Calculated properties

Bi₂InSbS₂Te₄, two-dimensional structure; r²SCAN+rVV10 (remark: doubtful); CBM depth below vacuum: 4.4 eV
barium silver arsenide BaAgAs (P6₃/mmc, No. 194), (112̄0)-oriented surface, slab thickness = 4.6 Å; r²SCAN; CBM depth below vacuum: 2.4 eV
WSeTe (P3̄m1, No. 164), two-dimensional structure, 1L; HSE06@PBE (remark: doubtful); CBM depth below vacuum: 2.8 eV
MgZrO3 (R3c), (11-20) surface, 8.0 Å film; HSE06@PBE; CBM depth below vacuum: 2.5 eV
In₃P₂As (P3m1, No. 156), (112̄0)-oriented surface, slab thickness = 8.5 Å; B3LYP; CBM depth below vacuum: 3.6 eV
Li₂HOI (Pnma, No. 62), (001)-oriented surface, slab thickness = 13.0 Å; GGA-PBEsol; CBM depth below vacuum: 2.0 eV
sodium lanthanum oxide (R3̄m, No. 166), (112̄0)-oriented surface, slab thickness = 5.4 Å; HSE06@PBE; CBM depth below vacuum: 1.3 eV
gallium aluminum oxide GaAlO₃ (R3̄, No. 148), (0001)-oriented surface, slab thickness = 13.3 Å; GGA-PBE; CBM depth below vacuum: 2.8 eV
Sb4SeTe5, neutral Te vacancy (site 1 of 3) in a sheet, 20-atom cell; GGA-PBEsol (remark: doubtful); CBM depth below vacuum: 4.2 eV
ordered Si₀.₅Ge₀.₅ (Pmma, No. 51), (001)-oriented surface, H-terminated 11.2 Å slab; GGA-PBEsol; CBM depth below vacuum: 3.7 eV
Be2CdZnTe3Se (Cm), (010) surface, 6.2 Å film; LDA; CBM depth below vacuum: 3.9 eV
zirconium tin selenide ZrSnSe₄ (Imma, No. 74), (110)-oriented surface, slab thickness = 5.4 Å; RPBE; CBM depth below vacuum: 4.7 eV